r2SCAN gives an H atom (neighbours In at 1.90 Å (which has 5 O), In at 1.93 Å (4 O); nearest O at 2.42 and 2.45 Å) at interstitial H (charge -1; as H on metal; nearest metals In at 1.9 Å, In at 1.9 Å, Zn at 2.9 Å, Ga at 3.1 Å and Zn at 3.7 Å) in a-InGaZnO4 (cooling rate 270 K/ps) (remark: such values missed their lab check, which had only other elements; a learned potential made the glass; usually not the lowest form at this charge) a ²H quadrupolar coupling constant (C_Q) of 0.049 MHz and an asymmetry ηQ of the quadrupole coupling tensor of 0.36.

r2SCAN+rVV10 predicts that a shorted FeCAP made of (001)-oriented Pca21 Hf0.5Zr0.5O2 and (0001)-oriented, titanium-terminated TiB2 electrodes (8 cation planes thick, ordered alloy, AlB2-type TiB2 strained to fit the film, abrupt single-domain model, polarization counted from cubic fluorite, planes counted from the interface that the polarization points away from) (remark: not checked against measurements) has an out-of-plane polar off-centering of cations relative to anions in cation plane 2 of 0.25 angstrom, an out-of-plane polar off-centering of cations relative to anions in cation plane 3 of 0.26 angstrom, an out-of-plane polar off-centering of cations relative to anions in cation plane 4 of 0.26 angstrom, an out-of-plane polar off-centering of cations relative to anions in cation plane 5 of 0.26 angstrom, an out-of-plane polar off-centering of cations relative to anions in cation plane 6 of 0.25 angstrom and an out-of-plane polar off-centering of cations relative to anions in cation plane 7 of 0.22 angstrom.

HSE06 gives As on O's site in monoclinic HfO2 in P21/c (on the O site with 3 Hf neighbours at a mean 2.08 Å, net spin 0 μB at charge +1 and 1 μB at charge 0) (remark: it has rearranged away from the named sites; one charge is never the lowest (negative U); from an extrapolated curve; such barriers missed their lab check, and real ones can be far lower) a ΔEb for electron capture, q = +1 (classical, from potential energy curves along the configuration coordinate) of 0.03 eV.

ωB97X-D3(BJ) predicts that gaseous Ir(NMe2)2⁺ (triplet, cation of: bis(dimethylamido)iridium) (remark: a ground state's spin is unsure) has a centre-to-ligand Ir–N distance of 1.854 angstrom and an angle subtended at Ir by two N atoms of 133 deg.

RPBE//rev-vdW-DF2 predicts that the reaction CH3NC(CH3)NCH2* → CH2NC(CH3)NCH2* + H* on Ni-terminated δ-Ni2Si(100) (axes b < a < c) has a forward barrier Ea,fwd, referenced to the adsorbed reactant of 1.39 eV and a transition-state level on the energy profile, with the gas-phase reactant as zero of -0.08 eV.

LAK on r2SCAN geometries gives an O atom (bonded to 1 Ga and 3 Zn at 1.87 to 2.13 Å) in amorphous In-Ga-Zn-O (In:Ga:Zn = 1:1:2) (defect-free, melt-quenched sample 5) (remark: such values missed their lab check; a learned potential made the glass) a ¹⁷O QCC (C_Q) of 3.39 MHz.

transition-state theory on ωB97M-V//r2SCAN+rVV10 predicts that the reaction butanal → C4H8O* (in which the surface's O-Si bond parts) on a-SiO2 slab with 4.1 surface OH per nm² (supercell area 1.45 nm², p_gas = 10 Pa) (remark: r2SCAN+rVV10 missed its lab check on sticking probabilities; one patch of a glass that a learned potential made; the slab has a lower form; with estimated vibrations) has an Arrhenius activation energy of the reaction from the adsorbed state at 250 °C of 1.99 eV, a log10[k(250 °C)/s⁻¹] for the adsorbed precursor state reacting of -7.2, a log10 of the rate constant of the reverse reaction in s⁻¹ at 250 °C of -9.3 and a log10 of the reaction probability at 250 °C of -14.8.

r2SCAN-D4//ωB97X-D3(BJ) gives gaseous TiCl3(NH3) (name: amminetrichlorotitanium) (remark: not checked against measurements) a vertical ionization potential of 7.30 eV, an adiabatic IE of 7.00 eV, an electron affinity (vertical) of 0.80 eV, an adiabatic electron affinity of 1.21 eV and a vertical detachment energy of the anion of 1.73 eV.

HSE06 predicts that Tc substituting for Si in 4H-SiC (Si(h) site, total magnetization 1 μ_B (q = 0) and 0 μ_B (q = -1)) has a mass-weighted atomic displacement between the relaxed 0 and -1 charge states of 0.62 amu^½ Å and a largest shift in atomic position between the relaxed 0 and -1 charge states of 0.06 angstrom.

r2SCAN on HSE06 geometries gives Al substituting for Ga paired with an O interstitial in monoclinic Ga2O3 (charge -1, spin 1/2, on the Ga site with 6 O at a mean 2.00 Å, about C1 symmetry, nucleus: Ga with 6 O at 1.93 to 2.15 Å, 2.54 Å from the atom with the most spin) (remark: this charge is never the stable one) a nuclear quadrupole coupling constant (NQCC) of gallium-69 of 19.9 MHz and a local spin population from Voronoi analysis of -0.005 electrons.

LDA gives wz-AlN:Zn,Si with 12.5% Zn and 12.5% Si as percentages of all cation sites (no applied stress, one SQS realization with cell contents Al36Zn6Si6N48, uniformly poled (one domain)) (remark: not checked against measurements) a stiffness matrix element C11 of 381 GPa, a stiffness matrix element C12 of 142 GPa, a stiffness matrix element C13 of 113 GPa, a stiffness matrix element C33 of 375 GPa and a stiffness matrix element C44 of 106 GPa.

CCSD(T)//ωB97X-D3(BJ) gives the gas-phase ion-pair formation e⁻ + WO2Me2 → W(O)Me2⁺ + O⁻ + e⁻ (remark: not checked against measurements; some of this molecule's thresholds have a large triples correction) a thermochemical threshold at 0 K of 13.70 eV.

r2SCAN predicts that In2O3 (space group Ia-3) with 6.25% of the In atoms replaced by Sb (1.9×10²¹ cm⁻³) (ordered array of neutral impurities, 6 nearest-neighbor O, pure host's r2SCAN lattice, spin-orbit coupling neglected) (remark: not checked against measurements) has a theoretical mean energy of the in-gap dopant band (VBM = 0) of 2.03 eV, a theoretical in-gap impurity band minimum (energy above the VBM) of 1.11 eV, a theoretical in-gap impurity band top (VBM = 0) of 2.26 eV, an occupancy of the in-gap impurity band of 100 %, a Sb contribution to the impurity band in the band gap of 28 % and a weight of the in-gap impurity band on the neighbors of Sb of 46 %.

ωB97X-D3(BJ) predicts that the gas-phase reaction MoH2Cp2 + SiF(OSiH3)3 → MoHCp2F + SiH(OSiH3)3 (second reactant: a molecular model of a fluoride; surface modeled: silica) has an activation entropy ΔS‡ at 298 K and 1 bar for the singlet pathway from isolated reactants of -210.9 J/(mol K) and a ΔZPE‡ (singlet, relative to separated reactants) of 5.4 kJ mol⁻¹.

ωB97M-V//ωB97X-D3(BJ) gives gaseous GaMe(nBu) (name: butyl(methyl)gallium) a Ga 4p AO contribution to the excess-electron MO (optimized anion) of 36 %, a Ga 4s AO contribution to the excess-electron MO (optimized anion) of 28 %, a C 2p AO contribution to the excess-electron MO (optimized anion) of 18 %, a H 1s AO contribution to the excess-electron MO (optimized anion) of 6 %, a C 2s AO contribution to the excess-electron MO (optimized anion) of 4 % and an added-electron orbital character not attributable to occupied free-atom shells (geometry-optimized anion) of 7 %.

ωB97M-V/C-PCM//B3LYP-D4 gives H3O⁺-assisted cleavage of the In–O bond by HF in water for the In(OH)2(H2O)-OIn(OH)2(H2O) cluster model of In2O3 (microsolvated by 3 additional H2O, c(preassociated etchant) = 1 mol/L, entering ligand first adds to the metal center) (remark: this method missed its lab check; the metal has fewer neighbors than in many solids, so may react far more easily than its film; the metal may hold too few waters; ωB97M-V's barriers on metals are below measured ones; forms with a further bridge, which can be much lower, were left out) a Gibbs energy of activation at 25 °C taken as the largest increase from the reactants or any preceding minimum of 70.1 kJ mol⁻¹ and a log10 of the Eyring rate constant per bond (s⁻¹) at 25 °C and 1 M preassociated etchant of 0.5.